| Formula | Space group | Functional | Lightness (L*) | CIELAB red-green coordinate a* | b* coordinate in CIELAB colour space | Colour coordinate C* (CIELAB) |
|---|---|---|---|---|---|---|
| Co2TiGa | P4/mmm, tetragonal | r2SCAN | 79 | -4 | 0.00 | 4 |
| HfTaPd6 | P6_3/mmc, hexagonal | r2SCAN | 82 | -3 | 0.00 | 3 |
| Sc2HfN3 | P-3m1, trigonal | r2SCAN | 45 | 69 | -1 | 69 |
| Pd2PtAg5 | Immm, orthorhombic | r2SCAN | 80 | 2 | 3 | 3 |
| YSe2S | Cmcm, orthorhombic | r2SCAN+rVV10 | 86 | -5 | 17 | 18 |
| Pd5Bi2Se2 | C2/m, monoclinic | r2SCAN | 80 | -1 | 2 | 2 |
| Sc4InGaC2 | P-6m2, hexagonal | r2SCAN | 75 | 0.00 | 10 | 10 |
| SmGa6 | P4/nbm, tetragonal | r2SCAN | 83 | 2 | -1 | 2 |
| ScNbMn4 | R3m | r2SCAN | 79 | 0.00 | 3 | 3 |
| Y3ScAl8 | P3m1 | r2SCAN | 80 | 1 | 1 | 1 |
| V2MoRh9 | R3m | r2SCAN | 89 | -1 | -1 | 1 |
| V5GaC2 | Immm, orthorhombic | r2SCAN | 78 | 1 | 1 | 2 |
| TaMo7 | Pmmm, orthorhombic | r2SCAN | 81 | 0.00 | -1 | 1 |
| Mg3AgAu5 | P6_3/mcm, hexagonal | r2SCAN | 91 | 2 | 6 | 6 |
| HfFe2P2 | I4/mmm | r2SCAN | 72 | -1 | 2 | 2 |
| Nb2PtBe2 | P4/mbm | r2SCAN | 79 | 0.00 | -2 | 2 |
| NbVCAs | P6_3mc, hexagonal | r2SCAN | 77 | 2 | 6 | 6 |
| Nb3C2 | Fddd, orthorhombic | r2SCAN | 77 | -1 | 2 | 2 |
| TaPt5Cu2 | I4/mmm | r2SCAN | 81 | 2 | -2 | 3 |
| LaIrGeSi2 | I4mm | r2SCAN | 77 | 3 | 2 | 4 |
| AlHf4S8 | F-43m, cubic | r2SCAN | 47 | 1 | -15 | 15 |
| Au2Bi | I4/mmm | r2SCAN | 90 | -3 | 4 | 5 |
| HfPdIn | P-62c, hexagonal | r2SCAN | 79 | -4 | 5 | 6 |
| Ag2CuSnS4 | I-4 | r2SCAN | 53 | -4 | 4 | 5 |